First-principles data

Na₂CaMnF₆ in R3, no. 146 by DFT-HSE06 → theoretical band gap 5.2 eV
Rb2TiI2Cl4 in I4/mmm by DFT-HSE06 → theoretical band gap 2.4 eV
Ti₆Ge₅ in Ibam, no. 72 by DFT-r2SCAN → theoretical band gap 0.0 eV
Mn₂SnO₄ in Pbam, no. 55 by DFT-HSE06 → theoretical band gap 2.0 eV